{"formula": "Ge (germanium)", "case": "N at a substitutional site paired with Sn at a substitutional site, at the measured lattice, charge -1, Cs symmetry, local vibrational mode: the 2nd highest of 2", "xc": "DFT (PBEsol)", "remark": "the structure may be metastable in r2SCAN", "harmonic frequency calculated in the 64-atom host supercell with one k-point [cm-1]": 493}
{"formula": "the reaction CH3CH(CH3)OH* → CH3CH(CH2)OH* + H* on Ru(0001) precovered with 1.3 dmbd per nm²", "case": "1.59 nm² cell, dmbd: 2,3-dimethylbutadiene", "xc": "rev-vdW-DF2", "C-H separation at the saddle point for the dissociating bond [Å]": 1.53, "ν_imag of the transition state (magnitude, slab frozen) [cm-1]": 1016, "net Bader charge on the adsorbate in the activated complex [e]": -0.20, "ZPE(TS) − ZPE(reactant state) [eV]": -0.18}
{"formula": "GaN(000-1):H", "case": "neutral Sb atom on N's site, three out of four top-layer atoms carry H, 1.05 nm² simulation cell", "xc": "r2SCAN+rVV10", "remark": "includes a rearrangement of the surface", "mean length of the Sb atom's bonds to the host (in the top atomic layer (a covered site)) [Å]": 2.73, "mean bond length of Sb to its host neighbors at a threefold site in the outermost layer [Å]": 2.59, "mean Sb–host bond length with Sb two atomic layers below the topmost layer [Å]": 2.42, "d̄_Sb-host, fifth atomic layer [Å]": 2.40}
{"formula": "AlN (aluminum nitride)", "case": "As on the Al site, 1 × 10²⁰ cm⁻³ defects in the -1 charge state, 1 unpaired electron each, excluding scattering by free carriers", "xc": "PBEsol (partly with r2SCAN force constants) + T-matrix and Boltzmann transport", "remark": "the same calculation in r2SCAN missed its lab check on dopants that give free carriers; the defect's scattering is probably a little low; leaves out scattering by the defect's spin or reorientation; from a small supercell, whose images affect the defect strongly", "avg. phonon-defect scattering rate (ΔIFC only, f = 2 THz) [ns⁻¹]": 2.2, "avg. phonon-defect scattering rate (ΔIFC only, f = 3 THz) [ns⁻¹]": 24, "avg. phonon-defect scattering rate (ΔIFC only, f = 4 THz) [ns⁻¹]": 180, "avg. phonon-defect scattering rate (ΔIFC only, f = 6 THz) [ns⁻¹]": 160, "avg. phonon-defect scattering rate (ΔIFC only, f = 8 THz) [ns⁻¹]": 140, "avg. phonon-defect scattering rate (ΔIFC only, f = 12 THz) [ns⁻¹]": 130}
{"formula": "wurtzite GaN", "sg": "P63mc", "case": "Cd on Ga's site next to F on N's site, charge 0, spin 1/2, about C1 symmetry", "xc": "HSE06 hybrid DFT", "remark": "this charge is never the stable one", "net spin magnetization summed over all Cd sites [electrons]": 0.11, "net spin magnetization summed over all F sites [electrons]": 0.12, "net spin magnetization summed over all Ga sites [electrons]": 0.41, "net spin magnetization summed over all N sites [electrons]": 0.36}
{"formula": "orthorhombic RhSi (rhodium silicide)", "sg": "Pnma", "case": "Pd impurity, rich limits from the elemental reference phases or the onset of spontaneous vacancy formation, neglecting secondary compound phases", "xc": "r2SCAN meta-GGA", "remark": "this method missed its lab check", "activation energy for Si-vacancy-mediated diffusion at equilibrium under Rh-rich conditions, referenced to the most stable site [eV]": 2.39, "Si-rich equilibrium activation enthalpy of diffusion via V_Si, with its most stable site as the zero of energy [eV]": 7.46}
{"formula": "bare α-MoO3(010)", "case": "ligand transfer O* + WOF4 → O-WOF3* + F*, which hands F to a top Mo atom (originally bonded to 6 O), 1.29 nm² cell", "xc": "rev-vdW-DF2//r2SCAN+rVV10", "remark": "not checked against measurements; a higher saddle may lie on the way; a lower path may exist; the slab may be too thin", "intrinsic barrier from the adsorbed state [eV]": 1.11, "transition state energy with respect to the separated reactants [eV]": 0.66, "reverse activation barrier, E_a,rev [eV]": 0.23, "E_a,overall (largest rise from any state to a later one) [eV]": 1.11}
{"formula": "a 4-atom Zn cluster on monolayer MoTe2", "case": "unreacted with the surface", "xc": "rev-vdW-DF2", "remark": "the same calculation in r2SCAN+rVV10 missed its lab check", "ΔE(upright or heaped − flat-lying) [eV]": 0.05}